Computed values

Formula & Space group & System & Theory & Remark & Result \\
\hline
Ba2Ca2As2O & I4/mmm & - & r²SCAN+rVV10 & - & root mean square atomic displacement (O, ∥ c, 298 K) 0.111 Å; O RMS displacement ⊥ c at 298 K 0.080 Å \\
cubic Pt$_{2}$Nd$_{2}$O$_{7}$ & Fd$\bar{3}$m, No. 227 & - & DFT (r2SCAN) & - & frequency of the most intense Raman mode 510 cm^-1; percentage of the total Raman spectral area in the strongest line 35; Raman scattering efficiency S of the strongest mode 280 ×10⁻⁹ per cm per sr; total Raman efficiency S$_{tot}$ 800 ×10⁻⁹ per cm per sr; Tr(ε$_{∞}$)/3 6.77 \\
ordered Sr$_{0.5}$Ca$_{0.5}$CO$_{3}$ & Pmc2$_{1}$ & - & DFT (r2SCAN) & - & elastic modulus c$_{11}$ 139 GPa; elastic modulus c$_{12}$ 26.9 GPa; elastic modulus c$_{13}$ 66.6 GPa; elastic modulus c$_{22}$ 154 GPa; elastic modulus c$_{23}$ 53.4 GPa; elastic modulus c$_{33}$ 104 GPa \\
rhombohedral InPF$_{6}$ & R$\bar{3}$m, No. 166 & - & hybrid DFT (HSE06) & - & electronic contribution to the dielectric constant 2.25; n 1.50; birefringence Δn 0.007; R (below E$_{g}$) 0.040; electronic polarizability volume 8.44 Å³ per formula unit \\
orthorhombic HfGeTe$_{4}$ & Cmc2$_{1}$, No. 36 & - & DFT (r2SCAN) & - & hole polaron binding energy (Fröhlich model) 4 meV; Fröhlich polaron binding energy E$_{p}$ (electron) 4 meV \\
tetragonal SnIn$_{2}$S & I$\bar{4}$2d, No. 122 & at a temperature of 600 K & r²SCAN+rVV10 & - & cutoff frequency for 50% of the phonon heat transport in 100 nm grains 33 cm^-1; cutoff frequency for 90% of the phonon heat transport in 100 nm grains 102 cm^-1 \\
orthorhombic Sr$_{3}$BaSi$_{2}$ & Pmc2$_{1}$, No. 26 & - & DFT (r2SCAN) & - & rms displacement u$_{rms}$ of Ba along [100] at T = 298 K 0.139 Å; root-mean-square displacement of barium atoms along b at 298 K 0.131 Å; root mean square atomic displacement (Ba, ∥ c, 298 K) 0.124 Å; rms displacement u$_{rms}$ of Sr along [100] at T = 298 K 0.132 Å; root-mean-square displacement of strontium atoms along b at 298 K 0.123 Å; root mean square atomic displacement (Sr, ∥ c, 298 K) 0.135 Å \\
8H-TaCrBa$_{2}$O$_{6}$ & - & - & r²SCAN+U & - & Ba RMS displacement per axis at 298 K 0.075 Å; Cr RMS displacement per axis at 298 K 0.056 Å; Ta RMS displacement per axis at 298 K 0.051 Å; O RMS displacement per axis at 298 K 0.078 Å \\
Ba2HfSe3S & Immm & - & r²SCAN and r²SCAN+rVV10 & - & static dielectric constant 30.0 \\
Sm2MgIrO6 & P21/c & - & PBEsol+U & - & static dielectric constant 18.0 \\
orthorhombic CdP$_{2}$ & Pna2$_{1}$, No. 33 & - & DFT (r2SCAN) & - & Fröhlich polaron constant α of conduction electrons 0.356; electron polaron binding energy 8.7 meV; polaronic electron mass 0.54 m₀; hole Fröhlich parameter α$_{h}$ 0.384; E$_{bind}$ of the hole polaron 9.3 meV; hole polaron effective mass 0.63 m₀ \\
trirutile Ta$_{2}$CoO$_{6}$ & - & - & r²SCAN+U and HSE06 & - & vibrational frequency with the highest IR intensity 219 cm^-1; intensity of the strongest IR band 4041 km/mol; total infrared intensity 13529 km/mol; max. polar LO freq. 877 cm^-1 \\
NiAs-type MgTe & P63/mmc & holes & r²SCAN + spin-orbit coupling & The undoped crystal's own electrons and holes change the coefficient by 10 μV/K or more up to 10¹⁸ per cm³ at 900 K, and the second set's often at heavier doping and lower temperature too. Those values hang on the gap, and on giving electrons and holes the same relaxation time. r2SCAN usually makes a gap too narrow. HSE06 gives these bands a gap of 1.24 eV & thermopower at 300 K for a doping level of 1e+18 cm⁻³ 480 μV K⁻¹; thermopower at 300 K for a doping level of 1e+19 cm⁻³ 287 μV K⁻¹; thermopower at 300 K for a doping level of 1e+20 cm⁻³ 128 μV K⁻¹; thermopower at 300 K for a doping level of 1e+21 cm⁻³ 41 μV K⁻¹ \\
zeta-Fe2N-type W$_{2}$C & - & - & PBEsol + spin-orbit coupling & - & ħω_max 93 meV \\
hexagonal MoS$_{2}$ & P$\bar{6}$m2, No. 187 & - & r²SCAN and r²SCAN+rVV10 & signs depend on the cell's orientation & r$_{22}$^ion 0.10 pm/V \\
monoclinic Cd$_{2}$MgO$_{3}$ & Cc, No. 9 & conduction-band electrons & HSE06 + spin-orbit coupling & - & thermopower at 900 K for a doping level of 1e+18 cm⁻³ -469 μV K⁻¹; thermopower at 900 K for a doping level of 1e+19 cm⁻³ -275 μV K⁻¹; thermopower at 900 K for a doping level of 1e+20 cm⁻³ -109 μV K⁻¹ \\